Within r2SCAN+rVV10, MoO2Cl2 adsorbed on a full inhibitor layer of butanoic acid (bound by nPrCOOH → C4H7O* + O* + ½ H2; 3.9 per nm²) on bare Mo(110) (1.54 nm² cell) (remark: it binds more strongly between the inhibitors; the inhibitors move aside, over an unknown barrier) is found to have a shortest distance from the molecule's O to the surface's Mo of 1.99 Å, a shortest distance from the molecule's Mo to an inhibitor's O of 2.18 Å, a height of the precursor's Mo above the undisturbed layer's top heavy atom of -2.0 Å and a net Bader charge of the adsorbed molecule of -0.66 e.